{"compound": "TbRuSi", "space_group": "Pnma", "method": "r2SCAN", "highest phonon energy [meV]": 45}
{"compound": "cubic Laves phase NaAu₂", "method": "r2SCAN", "highest phonon energy [meV]": 25}
{"compound": "zinc telluride (ZnTe)", "system": "holes in the valence band", "method": "PBEsol on HSE06 bands + SOC", "highest phonon energy [meV]": 26}
{"compound": "Sc-Rh-In compound Sc₃Rh₄In", "space_group": "R3̄m", "method": "r2SCAN", "highest phonon energy [meV]": 38}
{"compound": "Ti2GeSi3", "space_group": "C2221", "method": "r2SCAN", "highest phonon energy [meV]": 52}
{"compound": "Nb-Mo compound NbMo₇", "space_group": "P4/mmm", "method": "r2SCAN", "highest phonon energy [meV]": 34}
{"compound": "Ba2BiSb2", "space_group": "Immm", "method": "PBEsol + SOC", "highest phonon energy [meV]": 16}
{"compound": "gallium arsenide (GaAs)", "system": "holes in the valence band", "method": "PBEsol on HSE06 bands + SOC", "highest phonon energy [meV]": 35}
{"compound": "Ti-V-Rh compound Ti₄VRh₃", "space_group": "I4/mmm", "method": "r2SCAN", "highest phonon energy [meV]": 42}
{"compound": "LuNi2Al3", "space_group": "P6/mmm", "method": "r2SCAN", "highest phonon energy [meV]": 52}
{"compound": "hcp Mg", "method": "r2SCAN", "highest phonon energy [meV]": 33}
{"compound": "BaAu", "space_group": "Pnma", "method": "r2SCAN", "highest phonon energy [meV]": 13}
{"compound": "Zr-Al compound Zr₄Al₃", "space_group": "P6/mmm", "method": "r2SCAN", "highest phonon energy [meV]": 48}
{"compound": "hafnium selenide (Hf₃Se₂)", "space_group": "I4/mmm", "method": "PBEsol + SOC", "highest phonon energy [meV]": 27}
{"compound": "La2NiPt3Si4", "space_group": "P-4m2", "method": "r2SCAN", "highest phonon energy [meV]": 42}
{"compound": "ZrGeSb", "space_group": "P4/nmm", "method": "PBEsol + SOC", "highest phonon energy [meV]": 29}
{"compound": "indium bismuth telluride (In₂BiTe)", "space_group": "R3̄m", "method": "r2SCAN", "highest phonon energy [meV]": 14}
{"compound": "In-Bi compound InBi", "space_group": "P4/nmm", "method": "PBEsol + SOC", "highest phonon energy [meV]": 15}
{"compound": "Ti3AlC2", "space_group": "P63/mmc", "method": "r2SCAN", "highest phonon energy [meV]": 88}
{"compound": "Nb-Au compound Nb₃Au₂", "space_group": "I4/mmm", "method": "PBEsol + SOC", "highest phonon energy [meV]": 31}
{"compound": "yttrium aluminum silicide (YAl₂Si₂)", "space_group": "P3̄m1", "method": "r2SCAN", "highest phonon energy [meV]": 48}
{"compound": "L21 Ni₂HfSn", "method": "r2SCAN", "highest phonon energy [meV]": 24}
{"compound": "hafnium sulfide (Hf₂S)", "space_group": "P3̄m1", "method": "PBEsol + SOC", "highest phonon energy [meV]": 44}
{"compound": "Y₄AsP₂S", "space_group": "P2/m", "method": "r2SCAN", "highest phonon energy [meV]": 39}
{"compound": "La₃As₂Te", "space_group": "P3̄m1", "method": "r2SCAN", "highest phonon energy [meV]": 21}
{"compound": "tantalum nickel phosphide (Ta₄NiP)", "space_group": "P4/mcc", "method": "r2SCAN", "highest phonon energy [meV]": 47}
{"compound": "Ti2V3C4", "space_group": "C2/m", "method": "r2SCAN", "highest phonon energy [meV]": 92}
{"compound": "ThCr2Si2-type BaRh₂As₂", "space_group": "I4/mmm", "method": "r2SCAN", "highest phonon energy [meV]": 32}
{"compound": "zirconium silicide (ZrSi₂)", "space_group": "Pnma", "method": "r2SCAN", "highest phonon energy [meV]": 50}
{"compound": "Hf2In5", "space_group": "P4/mbm", "method": "r2SCAN", "highest phonon energy [meV]": 22}
{"compound": "La-Rh-In compound LaRhIn₅", "space_group": "P4/mmm", "method": "r2SCAN", "highest phonon energy [meV]": 23}
{"compound": "titanium molybdenum aluminum carbide (TiMo₂AlC₂)", "space_group": "P6₃/mmc", "method": "r2SCAN", "highest phonon energy [meV]": 90}